Simulation summary

Compound	System	Method	Remark	Result
amorphous InGaZnO4 cooled from the melt at 270 K/ps	O vacancy holding one H (charge 0; as H on metal; the missing O was bonded to 1 In, 1 Ga and 1 Zn; nearest metals Zn at 1.7 Å, In at 2.1 Å, Ga at 2.5 Å, Zn at 3.2 Å and Zn at 3.5 Å)	DFT-r2SCAN	not checked against measurements; a learned potential made the glass; this form is never the stable one in HSE06	rms width of the whole ESR spectrum from In, Ga and H hyperfine coupling 103.5 mT; standard deviation of the complete electron paramagnetic resonance line shape from hyperfine coupling to all indium, gallium and hydrogen nuclei but the single largest contributor 11.4 mT; participation ratio (PR) of the spin density as a fraction of a roughly 170-atom cell 0.046
amorphous In-Ga-Zn oxide (In:Ga:Zn = 1:1:2)	O vacancy holding one H (charge 0; as H on metal; the missing O was bonded to 1 In and 2 Zn; nearest metals In at 1.6 Å, Zn at 2.2 Å, Zn at 2.4 Å, Zn at 3.1 Å and Ga at 3.4 Å)	HSE06 on r²SCAN geometries	not checked against measurements; a learned potential made the glass; it may ionize in a larger cell; this form is never the stable one in HSE06	rms width of the whole ESR spectrum from In, Ga and H hyperfine coupling 371.4 mT; standard deviation of the complete electron paramagnetic resonance line shape from hyperfine coupling to all indium, gallium and hydrogen nuclei but the single largest contributor 26.5 mT; participation ratio (PR) of the spin density as a fraction of a roughly 160-atom cell 0.038
amorphous Ga-Zn-O with Ga:Zn = 1:2	O vacancy (charge +1; the missing O was bonded to 1 Ga and 3 Zn; nearest metals Ga at 1.6 Å, Zn at 2.0 Å, Zn at 2.2 Å, Zn at 2.3 Å and Zn at 3.2 Å)	LAK on r²SCAN geometries	not checked against measurements; a learned potential made the glass; this form is never the stable one in HSE06	rms width of the whole ESR spectrum from In, Ga and H hyperfine coupling 69.4 mT; standard deviation of the complete electron paramagnetic resonance line shape from hyperfine coupling to all indium, gallium and hydrogen nuclei but the single largest contributor 4.0 mT; participation ratio (PR) of the spin density as a fraction of a roughly 160-atom cell 0.046
amorphous In-Zn-O with In:Zn = 1:2	O vacancy holding one H (charge 0; as H on metal; the missing O was bonded to 1 In and 3 Zn; nearest metals In at 1.9 Å, Zn at 1.9 Å, In at 2.4 Å, In at 2.6 Å and Zn at 3.2 Å)	HSE06 on r²SCAN geometries	not checked against measurements; a learned potential made the glass; it may ionize in a larger cell; this form is never the stable one in HSE06	rms width of the whole ESR spectrum from In, Ga and H hyperfine coupling 205.3 mT; standard deviation of the complete electron paramagnetic resonance line shape from hyperfine coupling to all indium, gallium and hydrogen nuclei but the single largest contributor 7.2 mT; participation ratio (PR) of the spin density as a fraction of a roughly 160-atom cell 0.061
amorphous oxide with a metal composition of In:Ga:Zn = 1:3:2	O vacancy (charge +1; the missing O was bonded to 1 Ga and 3 Zn; nearest metals Zn at 1.4 Å, Ga at 1.6 Å, Ga at 3.2 Å, Zn at 3.2 Å and Ga at 3.6 Å)	HSE06 on r²SCAN geometries	not checked against measurements; a learned potential made the glass; this form is never the stable one in HSE06	rms width of the whole ESR spectrum from In, Ga and H hyperfine coupling 40.7 mT; standard deviation of the complete electron paramagnetic resonance line shape from hyperfine coupling to all indium, gallium and hydrogen nuclei but the single largest contributor 2.1 mT; participation ratio (PR) of the spin density as a fraction of a roughly 170-atom cell 0.039
amorphous In-Ga-Zn oxide (In:Ga:Zn = 4:2:3)	O vacancy (charge +1; the missing O was bonded to 3 In; nearest metals In at 1.9 Å, In at 2.2 Å, In at 2.3 Å, Ga at 3.0 Å and Zn at 3.1 Å)	DFT-r2SCAN	not checked against measurements; a learned potential made the glass; it may ionize in a larger cell; this form is never the stable one in HSE06	rms width of the whole ESR spectrum from In, Ga and H hyperfine coupling 232.5 mT; standard deviation of the complete electron paramagnetic resonance line shape from hyperfine coupling to all indium, gallium and hydrogen nuclei but the single largest contributor 78.4 mT; participation ratio (PR) of the spin density as a fraction of a roughly 170-atom cell 0.076
amorphous oxide with a metal composition of In:Ga:Zn = 2:3:1	O vacancy (charge +1; the missing O was bonded to 2 In, 1 Ga and 1 Zn; nearest metals Zn at 1.6 Å, In at 1.9 Å, In at 2.4 Å, Ga at 2.6 Å and Ga at 3.7 Å)	DFT-r2SCAN	not checked against measurements; a learned potential made the glass; it may ionize in a larger cell; this form is never the stable one in HSE06	rms width of the whole ESR spectrum from In, Ga and H hyperfine coupling 555.3 mT; standard deviation of the complete electron paramagnetic resonance line shape from hyperfine coupling to all indium, gallium and hydrogen nuclei but the single largest contributor 20.6 mT; participation ratio (PR) of the spin density as a fraction of a roughly 170-atom cell 0.038
amorphous oxide with a metal composition of In:Ga:Zn = 1:4:1	O vacancy (charge +1; the missing O was bonded to 1 In, 2 Ga and 1 Zn; nearest metals Ga at 1.8 Å, In at 2.3 Å, Zn at 2.7 Å, Ga at 2.8 Å and Zn at 3.2 Å)	DFT-r2SCAN	not checked against measurements; a learned potential made the glass; this form is never the stable one in HSE06	rms width of the whole ESR spectrum from In, Ga and H hyperfine coupling 126.2 mT; standard deviation of the complete electron paramagnetic resonance line shape from hyperfine coupling to all indium, gallium and hydrogen nuclei but the single largest contributor 73.5 mT; participation ratio (PR) of the spin density as a fraction of a roughly 170-atom cell 0.042
amorphous In-Zn-O with In:Zn = 1:3	O vacancy (charge +1; the missing O was bonded to 4 Zn; nearest metals Zn at 1.9 Å, Zn at 2.1 Å, Zn at 2.3 Å, Zn at 2.4 Å and Zn at 3.4 Å)	HSE06 on r²SCAN geometries	not checked against measurements; a learned potential made the glass; the structure isn't a minimum in HSE06; it may ionize in a larger cell; this form is never the stable one in HSE06	rms width of the whole ESR spectrum from In, Ga and H hyperfine coupling 10.9 mT; standard deviation of the complete electron paramagnetic resonance line shape from hyperfine coupling to all indium, gallium and hydrogen nuclei but the single largest contributor 7.8 mT; participation ratio (PR) of the spin density as a fraction of a roughly 150-atom cell 0.081
amorphous Ga-Zn-O with Ga:Zn = 5:1	O vacancy (charge +1; the missing O was bonded to 2 Ga and 1 Zn; nearest metals Ga at 1.8 Å, Ga at 2.1 Å, Zn at 2.4 Å, Ga at 2.8 Å and Ga at 3.2 Å)	DFT-r2SCAN	not checked against measurements; a learned potential made the glass; this form is never the stable one in HSE06	rms width of the whole ESR spectrum from In, Ga and H hyperfine coupling 99.8 mT; standard deviation of the complete electron paramagnetic resonance line shape from hyperfine coupling to all indium, gallium and hydrogen nuclei but the single largest contributor 13.1 mT; participation ratio (PR) of the spin density as a fraction of a roughly 170-atom cell 0.042
amorphous oxide with a metal composition of In:Ga:Zn = 1:1:4	interstitial H (charge 0; as H on metal; nearest metals Zn at 1.8 Å, Zn at 2.0 Å, In at 2.4 Å, Zn at 2.6 Å and In at 3.0 Å)	LAK on r²SCAN geometries	not checked against measurements; a learned potential made the glass; the structure isn't a minimum in HSE06; this form is never the stable one in HSE06	rms width of the whole ESR spectrum from In, Ga and H hyperfine coupling 12.1 mT; standard deviation of the complete electron paramagnetic resonance line shape from hyperfine coupling to all indium, gallium and hydrogen nuclei but the single largest contributor 6.8 mT; participation ratio (PR) of the spin density as a fraction of a roughly 160-atom cell 0.054
amorphous oxide with a metal composition of In:Ga:Zn = 5:1:6	interstitial H (charge 0; as H on metal; nearest metals Zn at 1.7 Å, Zn at 1.8 Å, Ga at 2.9 Å, In at 3.0 Å and Zn at 3.1 Å)	DFT-r2SCAN	not checked against measurements; a learned potential made the glass; the structure isn't a minimum in HSE06; this form is never the stable one in HSE06	rms width of the whole ESR spectrum from In, Ga and H hyperfine coupling 13.0 mT; standard deviation of the complete electron paramagnetic resonance line shape from hyperfine coupling to all indium, gallium and hydrogen nuclei but the single largest contributor 9.9 mT; participation ratio (PR) of the spin density as a fraction of a roughly 160-atom cell 0.112